## Sn2Pt3Pd3 (space group No. 47)
r²SCAN results
elastic modulus c11: 263 GPa
elastic modulus c12: 153 GPa
elastic modulus c13: 167 GPa
elastic modulus c22: 264 GPa
elastic modulus c23: 152 GPa
elastic modulus c33: 263 GPa

## FeNiPd4 (space group C2/m)
r²SCAN results
elastic modulus c44: 83.9 GPa
elastic modulus c55: 85.1 GPa
elastic modulus c66: 45.4 GPa
elastic modulus c15: 11.1 GPa
elastic modulus c25: 18.0 GPa
elastic modulus c35: -15.6 GPa

## SnPd2Si (space group No. 31)
r²SCAN results
elastic modulus c44: 76.1 GPa
elastic modulus c55: 72.5 GPa
elastic modulus c66: 72.5 GPa

## NH20AlB4 (space group No. 70)
r²SCAN+rVV10 results
elastic modulus c11: 17.4 GPa
elastic modulus c12: 7.5 GPa
elastic modulus c13: 9.9 GPa
elastic modulus c22: 12.7 GPa
elastic modulus c23: 13.9 GPa
elastic modulus c33: 23.5 GPa